Formula; Space group; Functional; Result
TiPt2Au; Pmmn; r2SCAN; "C_abs/V of a small sphere in water (400–700 nm) 9.0 μm²/μm³; C_abs/V of a small sphere in water (700–1350 nm) 3.6 μm²/μm³"
SrInMoF6; No. 163; r2SCAN+U; "effective mass of holes in the a–b plane 1.9 mₑ; hole effective mass along the c axis 2.1 mₑ"
RbBaMnO4; No. 62; r2SCAN+U; theoretical smallest direct band-gap energy E_g,dir 2.16 eV
Zr5ZnBi3; No. 193; r2SCAN; "L* 76; CIELAB a* 2; b* value 5; CIELAB chroma 6"